Calculated properties

Task: estimate the transition-state theory on PBEsol with r2SCAN+rVV10's prefactor result for an isolated Mo adatom on Cu(100) with 25% Mg in the top layer (remark: not checked against measurements; the adatom is metastable, as it's lower once it enters or rearranges the surface; the added element's arrangement is assumed).
Answer: rate per path of hopping in the easiest direction (25 °C) 9.8 s⁻¹, rate per path of hopping in the easiest direction (100 °C) 2000 s⁻¹, rate per path of hopping in the easiest direction (250 °C) 840000 s⁻¹ and rate per path of hopping in the easiest direction (400 °C) 2.4e+07 s⁻¹

Q: What does transition-state theory on r2SCAN+rVV10 give for a single Ru adatom on Ru(0001) at −1.5% biaxial strain (remark: not checked against measurements; functionals disagree on its spin)?
A: The rate per path of hopping in the easiest direction (25 °C) is 1.8e+06 s⁻¹, the rate per path of hopping in the easiest direction (100 °C) is 3.1e+07 s⁻¹, the rate per path of hopping in the easiest direction (250 °C) is 8.1e+08 s⁻¹ and the rate per path of hopping in the easiest direction (400 °C) is 4.9e+09 s⁻¹.

Task: estimate the transition-state theory on HSE06//r2SCAN+rVV10 with r2SCAN+rVV10's prefactor result for Ru/α-Al₂O₃(0001) (single adatom, clean surface) (remark: the same calculation in r2SCAN+rVV10 missed its lab check on barriers; assumes that the spin changes freely along the path; functionals disagree on its spin).
Answer: rate per path of hopping in the easiest direction (25 °C) 6.7e+07 s⁻¹, rate per path of hopping in the easiest direction (100 °C) 5.5e+08 s⁻¹, rate per path of hopping in the easiest direction (250 °C) 6.1e+09 s⁻¹ and rate per path of hopping in the easiest direction (400 °C) 2.3e+10 s⁻¹

Task: estimate the transition-state theory on r2SCAN+rVV10 result for a single Cr adatom on Ir(111) (remark: this method missed its lab check on barriers; only a scale, as the barrier is under 3 kT).
Answer: rate per path of hopping in the easiest direction (400 °C) 1.3e+11 s⁻¹

Task: estimate the transition-state theory on r2SCAN+rVV10 result for a single Ni adatom on Mo(110) (remark: this method missed its lab check on barriers).
Answer: rate per path of hopping in the easiest direction (25 °C) 110000 s⁻¹, rate per path of hopping in the easiest direction (100 °C) 2.9e+06 s⁻¹, rate per path of hopping in the easiest direction (250 °C) 1.2e+08 s⁻¹ and rate per path of hopping in the easiest direction (400 °C) 9.9e+08 s⁻¹

Task: estimate the transition-state theory on rev-vdW-DF2 with r2SCAN+rVV10's prefactor result for an isolated Mo adatom on single-layer MoS₂ (remark: the same calculation in r2SCAN+rVV10 missed its lab check on barriers; assumes that the spin changes freely along the path; functionals disagree on its spin).
Answer: rate per path of hopping in the easiest direction (25 °C) 140 s⁻¹, rate per path of hopping in the easiest direction (100 °C) 17000 s⁻¹, rate per path of hopping in the easiest direction (250 °C) 4e+06 s⁻¹ and rate per path of hopping in the easiest direction (400 °C) 8.3e+07 s⁻¹

Task: estimate the transition-state theory on r2SCAN+rVV10 with PBEsol's prefactor result for a single Rh adatom on Rh(111) with 25% of the surface-layer atoms replaced by In (remark: not checked against measurements; the slab's magnetism may be an artefact; the added element's arrangement is assumed).
Answer: rate per path of hopping in the easiest direction (25 °C) 19 s⁻¹, rate per path of hopping in the easiest direction (100 °C) 2900 s⁻¹, rate per path of hopping in the easiest direction (250 °C) 900000 s⁻¹ and rate per path of hopping in the easiest direction (400 °C) 2.2e+07 s⁻¹

Q: What does transition-state theory on r2SCAN+rVV10 give for a single Mo adatom on W(110) with Au in a quarter of its top layer (remark: not checked against measurements; the added element's arrangement is assumed)?
A: The rate per path of hopping in the easiest direction (25 °C) is 1.4e-15 s⁻¹, the rate per path of hopping in the easiest direction (100 °C) is 5e-10 s⁻¹, the rate per path of hopping in the easiest direction (250 °C) is 0.0011 s⁻¹ and the rate per path of hopping in the easiest direction (400 °C) is 3.4 s⁻¹.

Q: What does transition-state theory on PBEsol with r2SCAN+rVV10's prefactor give for an isolated Cu adatom on Ta(110) with 25% Au in the top layer (remark: not checked against measurements; the added element's arrangement is assumed)?
A: The rate per path of hopping in the easiest direction (25 °C) is 5600 s⁻¹, the rate per path of hopping in the easiest direction (100 °C) is 300000 s⁻¹, the rate per path of hopping in the easiest direction (250 °C) is 2.9e+07 s⁻¹ and the rate per path of hopping in the easiest direction (400 °C) is 3.6e+08 s⁻¹.

Q: What does transition-state theory on rev-vdW-DF2 give for a single Ir adatom on Si(111), with one H on each top Si atom (remark: the same calculation in r2SCAN+rVV10 missed its lab check on barriers; the search for paths was incomplete; a saddle lies slightly off the traced path; it lies within the top layers, so is no ordinary adatom; the prefactor is assumed, and may be tenfold off)?
A: The rate per path of hopping in the easiest direction (25 °C) is 7.8e-05 s⁻¹, the rate per path of hopping in the easiest direction (100 °C) is 0.24 s⁻¹, the rate per path of hopping in the easiest direction (250 °C) is 2500 s⁻¹ and the rate per path of hopping in the easiest direction (400 °C) is 460000 s⁻¹.

Q: What does transition-state theory on RPBE give for a single Ru atom adsorbed on the Co(0001) surface at a biaxial tensile strain of 3% (remark: not checked against measurements; only a scale, as the barrier is under 3 kT)?
A: The rate per path of hopping in the easiest direction (250 °C) is 1.5e+11 s⁻¹ and the rate per path of hopping in the easiest direction (400 °C) is 2.6e+11 s⁻¹.

Task: estimate the transition-state theory on RPBE with rev-vdW-DF2's prefactor result for a single N adatom on bare TiN(111), ending in Ti (remark: the same calculation in r2SCAN+rVV10 missed its lab check on barriers; the program warned about an electronic state; the slab's magnetism may be an artefact).
Answer: rate per path of hopping in the easiest direction (25 °C) 6.1 s⁻¹, rate per path of hopping in the easiest direction (100 °C) 1700 s⁻¹, rate per path of hopping in the easiest direction (250 °C) 1.1e+06 s⁻¹ and rate per path of hopping in the easiest direction (400 °C) 3.8e+07 s⁻¹

Task: estimate the transition-state theory on HSE06//r2SCAN+rVV10 with r2SCAN+rVV10's prefactor result for a lone Cu ad-atom directly on MgO(100), with no layer in between (remark: the same calculation in r2SCAN+rVV10 missed its lab check on barriers).
Answer: rate per path of hopping in the easiest direction (25 °C) 14000 s⁻¹, rate per path of hopping in the easiest direction (100 °C) 600000 s⁻¹, rate per path of hopping in the easiest direction (250 °C) 4.3e+07 s⁻¹ and rate per path of hopping in the easiest direction (400 °C) 4.6e+08 s⁻¹

Task: estimate the transition-state theory on PBEsol result for a single W adatom on one layer of pseudomorphic Ag on Pt(111) (remark: not checked against measurements; the added element's arrangement is assumed; only a scale, as the barrier is under 3 kT).
Answer: rate per path of hopping in the easiest direction (25 °C) 1.4e+11 s⁻¹, rate per path of hopping in the easiest direction (100 °C) 2.2e+11 s⁻¹, rate per path of hopping in the easiest direction (250 °C) 3.6e+11 s⁻¹ and rate per path of hopping in the easiest direction (400 °C) 4.7e+11 s⁻¹